{"formula": "TaMoN", "sg": "Cm", "case": "(010) surface plane, film thickness 4.4 Å", "xc": "MVS", "workfunction [eV]": 3.6}